{"compound": "PdAu2Te6", "space_group": "P-31m, #162", "method": "optB86b-vdW", "formation energy [eV per atom]": -0.2}
{"compound": "LiCoAsO4", "space_group": "Pnma", "method": "r2SCAN+rVV10", "largest atomic moment [μB]": 2.55, "magnetisation [T]": 0.00, "lead of parallel spins over the best other order [meV per magnetic atom]": -20}
{"compound": "BaAl5", "space_group": "P6/mmm, #191", "system": "(10-11)-oriented surface", "method": "r2SCAN+rVV10", "work function [eV]": 3.9}
{"compound": "Hf2Pd3Zn", "space_group": "P4mm", "method": "r²SCAN", "net magnetic moment [μB per atom]": 0.0}
{"compound": "Zr4AlC3", "space_group": "P63/mmc, #194", "system": "neutral C monovacancy", "method": "r²SCAN", "change of the net moment by a vacancy [μB]": 0.00}
{"compound": "NiAs-type platinum monobismuthide", "system": "(11-20)-oriented surface", "method": "RPA, on RPBE's structures", "adsorption energy of H in the RPA [eV]": -0.31}
{"compound": "KPt5", "space_group": "P6/mmm, #191", "method": "r²SCAN", "computed band gap [eV]": 0.0}
{"compound": "CuZn3InS5", "space_group": "C2221, #20", "system": "elements: metals", "method": "r2SCAN+rVV10", "energy of the cheapest swap of two unlike atoms [eV]": 0.29}
{"compound": "Ba7PbNb16O48", "space_group": "Fmm2", "method": "r2SCANh", "formation energy [eV per atom]": -3.0}
{"compound": "Sr2Zn2As3", "space_group": "C2/m, #12", "method": "r2SCAN+rVV10, with faces that a learned potential relaxed and DFT didn't", "formation energy of a 5 nm particle, from slabs that a learned potential relaxed and DFT didn't [eV per atom]": -0.816}
{"compound": "Ba8Sr23LuO32", "space_group": "P4/mmm", "method": "r²SCAN", "volume [Å³ per atom]": 18}
{"compound": "cadmium stannate", "space_group": "R-3, #148", "system": "(10-10)-oriented surface", "method": "r²SCAN", "remark": "perhaps lowered by a distortion", "surface energy [J/m²]": 0.8}